Q: What does r2SCAN give for SrCoGa4 in Pmma?
A: The (ρλ)_max (worst transport axis) is 26.4 ×10⁻¹⁶ Ω m².

Task: estimate the r²SCAN+rVV10 result for PtPdLa2Sb2 in #156.
Answer: average Bader volume of La 22.1 Å³, average Bader volume of Pd 23.5 Å³, average Bader volume of Pt 26.7 Å³ and average Bader volume of Sb 28.1 Å³

Task: estimate the r2SCAN result for Sc2In3Ga3 in Pmmm.
Answer: N(E_F) 0.42 per eV per atom

Task: estimate the r2SCAN result for AgIrY2 in #123.
Answer: real part ε_1 of the complex permittivity for 633 nm light -3.0 and imaginary part of the dielectric constant at a wavelength of 633 nm 8.1

Q: What does r2SCAN give for Ga2NiY2 in #12?
A: The stiffness matrix element C11 is 125 GPa, the stiffness matrix element C12 is 55.6 GPa, the stiffness matrix element C13 is 52.6 GPa, the stiffness matrix element C22 is 147 GPa, the stiffness matrix element C23 is 70.4 GPa and the stiffness matrix element C33 is 135 GPa.

Task: estimate the r²SCAN+U result for FePaF6 in Immm.
Answer: b-axis electron effective mass 5.7 m₀, electron effective mass along a 5.9 m₀ and electron effective mass along the c axis 11 m₀

Task: estimate the r2SCAN result for RhCoS4 in #14.
Answer: spontaneous magnetization 0.26 T and degree of spin polarisation at the Fermi energy 72 %

Task: estimate the r2SCAN result for GaNi6Co in #123 (remark: metallic, and in good metals electrons carry most of the heat).
Answer: B/G 2.09, longitudinal speed of sound 6.10 km/s, speed of sound (transverse waves) 3.30 km/s, average sound speed v_avg 3.68 km/s, Debye temperature T_D 495 K and κ_ph,min 1.4 W m-1 K-1

Task: estimate the r2SCAN result for Zn11YGe in #12.
Answer: width of the hyperbolic frequency range 0.00 eV and absorptive part ε_2 of the interband dielectric function averaged from 800 to 2500 nm 56

Q: What does r2SCAN give for In8IrYb2 in #123?
A: The shortest Ir–In distance is 2.75 angstrom, the minimum In–In interatomic distance is 3.00 angstrom and the shortest Yb–In distance is 3.20 angstrom.

Q: What does r2SCAN give for AgMgSr2 in #38?
A: The B_0 is 23 GPa.

Q: What does r2SCAN give for Al2Sc2Ge2C in #139?
A: The L* is 77, the CIELAB a* (+ red, − green) is 0.00, the CIELAB b* is 4 and the C* (CIELAB color) is 4.

Q: What does r²SCAN+rVV10 give for Bi2HgFr4 in #166?
A: The Hg 5d PDOS per atom integrated over occupied states is 9.9, the VBM-referenced center of mass of the occupied Hg 5d partial DOS is -7.14 eV, the Bi 6s PDOS per atom integrated over occupied states is 1.9, the VBM-referenced center of mass of the occupied Bi 6s partial DOS is -9.87 eV, the Bi 6p PDOS per atom integrated over occupied states is 4.5 and the VBM-referenced center of mass of the occupied Bi 6p partial DOS is -0.75 eV.

Task: estimate the r2SCAN result for AlCa2GeP in #11.
Answer: VBM-referenced center of mass of the occupied P 3p partial DOS -2.24 eV

Task: estimate the r2SCAN result for Ir2Ni5Fe in #55.
Answer: average QTAIM charge of Fe 0.69 e, average QTAIM charge of Ni 0.13 e and average QTAIM charge of Ir -0.67 e

Task: estimate the r²SCAN+rVV10 result for IrPtSe4 in #10.
Answer: E_form -0.41 eV per atom